Computed values

B20 manganese monosilicide (P2₁3), neutral silicon-site vacancy (V_Si), 32-atom cell; PBEsol; mean outward NN displacement Δr around the defect -0.029 Å; maximum change in position of a host atom 0.056 Å
Ti₂PtNiSi₂ (Pmn2₁), neutral platinum-on-titanium antisite defect (Pt_Ti) (11-fold site), 24-atom cell; r²SCAN; mean outward NN displacement Δr around the defect 0.005 Å; maximum change in position of a host atom 0.057 Å
Hf2Ti3CN4 (R-3m), neutral Hf-on-Ti antisite (site 1 of 2), 40-atom cell; r²SCAN; mean outward NN displacement Δr around the defect 0.036 Å; maximum change in position of a host atom 0.060 Å
ordered MoS₁.₅Se₀.₅ (Pmn2₁), neutral sulfur-site vacancy (V_S) (site 2 of 3), 24-atom cell; PBE+D3(BJ); mean outward NN displacement Δr around the defect -0.024 Å; maximum change in position of a host atom 0.050 Å